DFT results

| compound | symmetry | method | mean atomic volume [Å³ per atom] |
|---|---|---|---|
| LaCdGa | P6₃/mmc, hexagonal | PET-OMat-S (machine-learned potential) | 25.8 |